First-principles data

Formula  Space group  System  Method  Lowest ω<sub>opt</sub>(Γ) (< 0 if imaginary) [cm^-1]
AgSbSeTe  P3m1, trigonal  (0001) biaxial strain, ε = +1%  PBE  37.83
Co4HfZrSi4  C2/m  -  PET-OMat-S (machine-learned potential)  97.37